DFT results

SnZnHgTe3 in Imm2
functional: PET-OMat-S (machine-learned potential)
enthalpy of formation: -0.20 eV/atom

Ga7P6As in R3m
functional: PET-MAD-S 1.6 (machine-learned potential)
enthalpy of formation: -0.51 eV/atom

lanthanum pyrosilicate in Fd-3m, cubic
functional: GGA-PBE
enthalpy of formation: -2.82 eV/atom

HfZrSe₄ in C2/m, monoclinic
functional: PBE+D3(BJ)
enthalpy of formation: -1.34 eV/atom

In2AlAs3 in C2221
functional: GGA-PBEsol
enthalpy of formation: -0.28 eV/atom

BiSb₃Se₂Te₄, freestanding sheet
functional: LDA
remark: doubtful: it includes the strain energy of another functional's geometry
enthalpy of formation: -0.13 eV/atom

Ti₇NiSi₈ in Cm, monoclinic
functional: GGA-PBEsol
enthalpy of formation: -0.72 eV/atom

Mg2PI in P3m1
functional: LDA
enthalpy of formation: -0.75 eV/atom

Ag₂BiAsS₄ in C2/m, monoclinic
functional: GGA-PBEsol
enthalpy of formation: -0.16 eV/atom

Cd₂Zn₂STe₃ in Pm, monoclinic
functional: GGA-PBE
remark: doubtful: it includes the strain energy of another functional's geometry
enthalpy of formation: -0.38 eV/atom

TaNbP2 in Imm2
functional: LAK
remark: doubtful: it includes the strain energy of another functional's geometry
enthalpy of formation: -0.97 eV/atom

GeSn₂ in P-3m1, trigonal
functional: r²SCAN
remark: doubtful: it includes the strain energy of another functional's geometry
enthalpy of formation: 0.06 eV/atom

CuGaBTe₄ in I-4, tetragonal
functional: PET-OMAD-S (machine-learned potential)
enthalpy of formation: 0.02 eV/atom

CrMoN₂ in P3m1, trigonal
functional: PET-OMat-S (machine-learned potential)
enthalpy of formation: -0.39 eV/atom

ZrTa₃Si₈ in Cm, monoclinic
functional: GGA-PBE
remark: doubtful: it includes the strain energy of another functional's geometry
enthalpy of formation: -0.36 eV/atom

VZr₂N₃ in P-3m1, trigonal
functional: GGA-PBE
remark: doubtful
enthalpy of formation: -1.45 eV/atom